Simulation summary

Compound; System; Functional; Remark; Energy relative to AbA BaB stacking [meV per unit cell]; Interlayer spacing between the facing atomic planes [Å]; Electrostatic potential step (vacuum above minus below) [mV]
bilayer of H-MoSeTe (Se-Mo-Te from the bottom) midway between AbA BaB and AbA CbC stacking; sites lettered from the bottom, anions in capitals; r²SCAN+rVV10; not checked against measurements; 27.23; 3.538; 1425.4